First-principles data

Within PBEsol on HSE06 geometries, Ti<sub>Hf</sub>–Al<sub>Si</sub> in zircon-type hafnium(IV) silicate (charge +1, spin 1, about C1 symmetry, nucleus: Si with 4 O at 1.60 to 1.65 Å, 3.47 Å from the atom with the most spin) is found to have a Voronoi spin population of the atom of -0.002 electrons.

Fe<sub>Ga</sub>–F<sub>N</sub> in wurtzite gallium mononitride (P6<sub>3</sub>mc, #186) (charge +1, spin 2, about Cs symmetry, nucleus: F with 3 Ga at 2.09 to 2.14 Å, part of the defect, 2.68 Å from the atom with the most spin) was studied in PBEsol on HSE06 geometries, where its Voronoi spin population of the atom equals -0.004 electrons.

Within DD-PBE0 on HSE06 geometries, Mg on Al's site next to Y on Al's site in alpha-Al2O3 (R-3c) (charge 0, spin 1/2, about C1 symmetry, nucleus: Y with 8 O at 2.07 to 3.05 Å, part of the defect, 4.12 Å from the atom with the most spin) is found to have a Voronoi spin population of the atom of 0.011 electrons.

A complex of a carbon-site vacancy and a vanadium atom occupying a silicon lattice site in 4H-carborundum (4H polytype, charge +1, spin 1, on the hexagonal site of C and the hexagonal site of Si, about C3v symmetry, nucleus: C with 4 Si at 1.86 to 1.91 Å, 3.48 Å from the atom with the most spin, mean of 6 alike) was studied in r2SCAN on HSE06 geometries, where its Voronoi spin population of the atom equals 0.025 electrons.

Within HSE06, W<sub>Hf</sub>–Ca<sub>Hf</sub> in monoclinic hafnium(IV) oxide (charge -1, spin 1/2, about C1 symmetry, nucleus: Hf with 7 O at 2.03 to 2.33 Å, 3.4 Å from the atom with the most spin) is found to have a Voronoi spin population of the atom of 0.008 electrons and a d-projected spin magnetization within the atom's PAW sphere of 0.007 electrons.

Au on Si's site next to Se on Si's site in diamond cubic Si (Fd-3m) (charge +2, spin 1/2, about Cs symmetry, nucleus: Si with 4 Si at 2.35 to 2.36 Å, 3.74 Å from the atom with the most spin) was studied in PBEsol on HSE06 geometries, where its Voronoi spin population of the atom equals 0.021 electrons.

A Ni<sub>C</sub> center in cubic diamond (carbon) (charge -1, spin 3/2, about Td symmetry, nucleus: Ni with 4 C at 1.77 Å, part of the defect and with the most spin) was studied in HSE06, where its Voronoi spin population of the atom equals 1.450 electrons, its s-projected spin magnetization within the atom's PAW sphere equals 0.001 electrons, its l = 1 component of the spin population in the atom's PAW sphere equals 0.223 electrons and its d-projected spin magnetization within the atom's PAW sphere equals 1.117 electrons.

W<sub>Hf</sub>–Mg<sub>Hf</sub> in ordered Hf<sub>0.5</sub>Zr<sub>0.5</sub>O<sub>2</sub> (Pc, #7) (polar orthorhombic phase, Hf and Zr in alternate (001) planes, charge +1, spin 1/2, about C1 symmetry, nucleus: Hf with 7 O at 2.02 to 2.28 Å, 2.28 Å from the atom with the most spin) was studied in HSE06, where its Voronoi spin population of the atom equals -0.011 electrons, its l = 1 component of the spin population in the atom's PAW sphere equals -0.001 electrons and its d-projected spin magnetization within the atom's PAW sphere equals -0.010 electrons.

Within PBEsol on HSE06 geometries, a Re<sub>Ti</sub> center in antiferrodistortive strontium titanium trioxide (charge +2, spin 1/2, about C1 symmetry, nucleus: Re with 6 O at 1.84 to 1.96 Å, part of the defect and with the most spin) (remark: some of the distortion may be the host's own) is found to have a Voronoi spin population of the atom of 0.487 electrons.

H<sub>i</sub>–Te<sub>P</sub> in zinc-blende gallium monophosphide (charge +1, spin 1/2, about Cs symmetry, nucleus: Te with 4 Ga at 2.62 to 2.66 Å and 1 H at 2.64 Å, part of the defect, 5.98 Å from the atom with the most spin) was studied in HSE06 (remark: this charge is never the stable one), where its Voronoi spin population of the atom equals 0.005 electrons, its l = 1 component of the spin population in the atom's PAW sphere equals -0.001 electrons and its d-projected spin magnetization within the atom's PAW sphere equals 0.004 electrons.

An Os<sub>Zr</sub> center in m-zirconium(IV) oxide (charge -3, spin 1/2, about C1 symmetry, nucleus: Zr with 7 O at 2.10 to 2.25 Å, 2.9 Å from the atom with the most spin) was studied in PBEsol on HSE06 geometries (remark: this charge is never the stable one), where its Voronoi spin population of the atom equals -0.021 electrons.

A Rh<sub>i</sub> center in beta-trisilicon tetranitride (charge +1, spin 1, about S6 symmetry, nucleus: Si with 4 N at 1.71 to 1.76 Å, 2.81 Å from the atom with the most spin, mean of 6 alike) was studied in r2SCAN on HSE06 geometries, where its Voronoi spin population of the atom equals -0.003 electrons.

Within PBEsol on HSE06 geometries, a Cr<sub>Ga</sub> center in ZB gallium monoarsenide (charge 0, spin 3/2, about C3v symmetry, nucleus: As with 4 Ga at 2.45 Å, 6.25 Å from the atom with the most spin, mean of 3 alike) is found to have a Voronoi spin population of the atom of 0.003 electrons.

Zn<sub>Sn</sub>–Al<sub>Sn</sub> in rutile tin(IV) oxide (charge -2, spin 1/2, about Cs symmetry, nucleus: Sn with 6 O at 2.02 to 2.09 Å, 4.8 Å from the atom with the most spin) was studied in r2SCAN on HSE06 geometries, where its Voronoi spin population of the atom equals -0.001 electrons.

Au on Ge's site in diamond-cubic Ge (Fd-3m) (at the measured lattice, charge 0, spin 1/2, about Cs symmetry, nucleus: Ge with 4 Ge at 2.45 Å, 4.0 Å from the atom with the most spin, mean of 2 alike) was studied in r2SCAN on HSE06 geometries (remark: sensitive to the k-mesh), where its Voronoi spin population of the atom equals 0.034 electrons.

Cu<sub>i</sub>–Zr<sub>Si</sub> in alpha-quartz silicon(IV) oxide (P3<sub>2</sub>21, #154) (charge +2, spin 1/2, about C1 symmetry, nucleus: Si with 4 O at 1.59 to 1.66 Å, 2.82 Å from the atom with the most spin) was studied in DD-PBE0 on HSE06 geometries, where its Voronoi spin population of the atom equals 0.001 electrons.

F on O's site next to Hf on Ge's site in α-quartz GeO2 (P3121) (charge 0, spin 1/2, about C1 symmetry, nucleus: Ge with 3 O at 1.75 to 1.77 Å, with the most spin) was studied in HSE06 (remark: this charge is never the stable one), where its Voronoi spin population of the atom equals 0.467 electrons, its s-projected spin magnetization within the atom's PAW sphere equals 0.153 electrons, its l = 1 component of the spin population in the atom's PAW sphere equals 0.155 electrons and its d-projected spin magnetization within the atom's PAW sphere equals 0.013 electrons.

Co on La's site in hexagonal La2O3 (P-3m1) (charge -2, spin 1, about C1 symmetry, nucleus: La with 7 O at 2.38 to 2.76 Å, 4.78 Å from the atom with the most spin) was studied in HSE06, where its Voronoi spin population of the atom equals 0.002 electrons, its d-projected spin magnetization within the atom's PAW sphere equals 0.001 electrons and its atomic f spin population ρ<sub>f</sub> (PAW sphere) equals 0.001 electrons.